DFT results

With MACE-MPA-0 (machine-learned potential), we obtain for tetragonal Pd3Co2Fe5 (P4/mmm, no. 123) (remark: without LO-TO splitting) a top optical phonon of 229 cm⁻¹. With DFT-PBEsol, we obtain for rhombohedral ordered Mg0.5Zn0.5O (R3m, no. 160) (at a pressure of 2 GPa) a change in volume of -1.451 %. Calculations on tetragonal HfAl2BaO6 (P4/mmm, no. 123) with DFT-PBE yield a mean electron mass of 0.56 electron masses. With GFN1-xTB (tight binding), we obtain for hexagonal Mo3ReS8 (P-6m2, no. 187) (remark: doubtful: it relaxed to a cell whose proportions differ from the given one's by over 8%) a lowest optical phonon at the zone centre (negative if imaginary) of 11.42 cm⁻¹. With DFT-PBEsol, we obtain for tetragonal ordered Sc0.5Ga0.5N (P4/mmm, no. 123) (at a pressure of 6 GPa) (remark: without LO-TO splitting) a top optical phonon of 569 cm⁻¹. Calculations on tetragonal Pb2NaCsBr6 (P4/mmm, no. 123) with DFT-PBE (remark: doubtful; without LO-TO splitting) yield a top optical phonon of 291 cm⁻¹. With DFT-PBEsol, we obtain for HfVO4 (P21/c) (remark: doubtful) a density of states within about 0.4 eV of the Fermi level of 0.422 states/eV per atom and a spin polarisation near the Fermi level of 96.22 %. Calculations on trigonal MoNb5C3P3 (P3m1, no. 156) with DFT-PBEsol (remark: doubtful: it includes the strain energy of another functional's geometry) yield an energy of formation of -0.6 eV per atom. Calculations on monoclinic ordered In0.6Ga0.4N (Cm, no. 8) with DFT-PBEsol yield a lattice constant a of 11.27 Å, a lattice constant b of 3.373 Å, a lattice constant c of 8.301 Å, a density of 6.704 g/cm³, a mean distance to the nearest neighbour of 2.007 Å and a β of the conventional cell of 119.6 °. With DFT-PBE, we obtain for α-FeSO4 (Cmcm) a largest spin moment on one atom of 3.344 μB. Measurements on it find an ordered moment of 4.1 μB (CrVO4 type, for Fe). With r2SCAN0, we obtain for ScYN2 (P4/mmm) a calculated band gap of 1.9 eV. Calculations on In5AlN6 (P3m1) with HSE06+D3(BJ)-ATM yield a calculated band gap of 1.0 eV.